Computed values

Hf3Sn2S5Se5 (P3m1) by r²SCAN+rVV10 → formation energy from the elements -1.23 eV per atom
L10 MnAl by r²SCAN+SOC → electronic density of states near the Fermi level (within about 0.2 eV) 0.511 states/eV per atom, largest local spin magnetic moment μ_spin 2.843 μ_B, maximum on-site orbital magnetic moment (absolute value) 0.013 μ_B [experimental value: MnAl (τ, P4/mmm): ordered moment 1.94 μB (for Mn)]
CaPd3B (P4mm) by SevenNet-l3i5 (machine-learned potential) (remark: without LO-TO splitting) → highest Γ-point phonon frequency 517 cm-1
SiO2 (C2221), [001] axis strained uniaxially by +4.5% by DFT-PBEsol (remark: doubtful: two programs disagree under PBEsol) → lowest zone-center optical phonon frequency (negative if imaginary) 25.39 cm-1
CaGe4O9 (C2) by DFT-r2SCAN → formation energy from the elements -2.06 eV per atom
AuIn3As2Te2 (P-4m2), at 8 GPa by DFT-HSE06 → calculated VBM–CBM gap 0.34 eV
ordered ScSi0.5Ge0.5 (Pm) by DFT-r2SCAN → electronic density of states near the Fermi level (within about 0.4 eV) 0.479 states/eV per atom, maximum zone-centre phonon frequency ω_max of the modelled cell 352.2 cm-1, formation energy referenced to the Cmcm phases of ScSi and ScGe 8.205 meV per atom
NaCdTeI (R3m) by WC → formation energy from the elements -0.75 eV per atom
CdCN2 (I-42d) by PET-OMat-S (machine-learned potential) → lowest zone-center optical phonon frequency (negative if imaginary) 12.17 cm-1
CaPbN2 (I-42d) by DD-RSH-CAM → calculated VBM–CBM gap 1.47 eV
ZrTaSeTe3 (P3m1), (0001)-plane biaxial strain: +1% by r²SCAN+SOC → electronic density of states near the Fermi level (within about 0.2 eV) 0.491 states/eV per atom
Ga3Al4As7 (R3m) by DFT-r2SCAN → electron effective mass m* 0.10 m₀
Sr2CaAg3 (P4/mmm) by DFT-PBEsol → ρλ figure of merit for basal-plane transport 10.88 10⁻¹⁶ Ω m², product of resistivity and electron mean free path along the c direction 12.78 10⁻¹⁶ Ω m², νH 0.311, polycrystalline P-wave velocity 3.152 km s⁻¹, transverse acoustic velocity vT in polycrystalline form 1.652 km s⁻¹, Debye temperature (elastic) 183.6 K
ordered CdS0.5Se0.5 (P-4m2) by DFT-PBEsol → V/N 26.5 Å³ per atom
Sc4PSe3 (Pm-3m), (111)-plane biaxial strain: +2% by TM (remark: doubtful) → electronic density of states near the Fermi level (within about 0.2 eV) 0.480 states/eV per atom
Cu2MgSiSe2Te2 (C2) by DFT-PBEsol (remark: doubtful) → average electronic part of the relative permittivity 10.04, direction-averaged n(0) 3.169